With r2SCAN meta-GGA, we obtain for Au7Ba2Pd (space group P-4m2, tetragonal) a theoretical band gap of 0.0 eV.

With r2SCAN meta-GGA, we obtain for Au8Ca3Pd (space group R3m, rhombohedral) a formation energy of -0.6 eV/atom.